Simulation summary

Task: estimate the DFT (r2SCAN) result for an O vacancy with added H near the interface of amorphous SiO2 on amorphous InGaZnO4 (5.6 Å into the amorphous SiO2 from interface 2) (remark: one site in one model; the passivant doesn't stay bonded at the defect; the same calculation in HSE06 missed its lab check).
Answer: transition level above valence band of amorphous InGaZnO4 (+3/+1) 0.89 eV

Task: estimate the PBE0-D3(BJ)/SMD//B3LYP-D4 result for aqueous Sc-O scission with F⁻ as the etching species (ScF2(H2O)-OSc(OH)2(H2O) cluster for Sc2O3) (pathway with the entering group first bound to the metal, at 1 M etchant with 3 more explicit waters) (remark: this method missed its lab check; includes the metal's uptake of water; the metal may hold too few waters; forms with a further bridge, which can be much lower, were left out).
Answer: Gibbs energy of the reactant complex relative to the separated reactants (25 °C) -52.7 kJ/mol, Gibbs energy of the first intermediate relative to the separated reactants (with the bond whole and a new group other than water on the metal, 25 °C) -74.1 kJ/mol, Gibbs energy of the second transition state relative to the separated reactants (2 H transfers, 25 °C) -41.8 kJ/mol, Gibbs energy of the second intermediate relative to the separated reactants (with the bond whole and a new group other than water on the metal, 25 °C) -45.9 kJ/mol and Gibbs energy of the third transition state relative to the separated reactants (Sc-O breaks, 25 °C) -30.6 kJ/mol

Task: estimate the rev-vdW-DF2 result for SiH4* → SiH3* + H* on Br-precovered, Si-terminated tetragonal MoSi2(112) (6.5 Br/nm²) (periodic surface cell of 1.24 square nanometres) (remark: not checked against measurements; the surface itself rearranges; the layer rearranges into a higher form than its reference, and a lower one may exist; the layer has a lower arrangement that the search missed).
Answer: reaction energy (each species adsorbed separately) -0.01 eV

Q: What does PBE0-D3(BJ)//ωB97X-D3(BJ) give for the gas-phase abstraction W((CH3)3CN)2(N(CH3)2)2 + CH3 → W(CH3C(CH2)(CH3)N)((CH3)3CN)(N(CH3)2)2 + CH4 (remark: the same calculation in ωB97M-V missed its lab check on transition metals' reaction enthalpies)?
A: The reaction enthalpy at 298 K is -11.4 kJ/mol.

Task: estimate the ωB97M-V/C-PCM//B3LYP-D4 result for silicon–hydrogen bond cleavage by the HF2⁻ ion in water for silicon modeled as a SiH(SiH3)F-H cluster (3 additional explicit water molecules, 1 M etchant, associative mechanism) (remark: this method missed its lab check; no saddle was found, so a constrained structure stands in for it).
Answer: Gibbs energy of the first transition state relative to the separated reactants (Si-F forms, 25 °C) 33.8 kJ/mol

Q: What does r2SCAN+rVV10 give for a single Au adatom on monolayer h-BN under 1.5% of biaxial tension?
A: The distance to the nearest B atom (at the easiest hop's saddle) is 2.44 Å, the height above the clean surface's outermost atom (at the easiest hop's saddle) is 2.49 Å, the Bader charge (at the easiest hop's saddle) is -0.06 e and the magnitude of its Hirshfeld spin moment (at the easiest hop's saddle) is 0.80 μB.

Task: estimate the transition-state theory on rev-vdW-DF2//r2SCAN+rVV10 result for the reaction NH3 → NH2* + H* (dissociative adsorption) on pristine Al(111) surface (1.10 nm² simulation cell) (remark: r2SCAN+rVV10 missed its lab check on barriers).
Answer: log10 of the rate constant of crossing the barrier in s⁻¹ (from the adsorbed state, 300 °C) 3.5 and log10 of the rate constant of crossing the barrier in s⁻¹ (from the adsorbed state, 400 °C) 4.9

Task: estimate the r2SCAN+rVV10 result for an O atom (bonded to H, and to Si of the surface) of intact adsorbed OH on 2×1-reconstructed Si(100) slab with both atoms of every dimer singly H-terminated (adsorbed at a surface density of 0.85 × 10¹⁴ per cm²) (remark: a bond of the surface opens).
Answer: bond length O-H 0.96 Å, bond length O-Si (to the surface) 1.66 Å and height above the adsorbate-free surface's top heavy atom 0.8 Å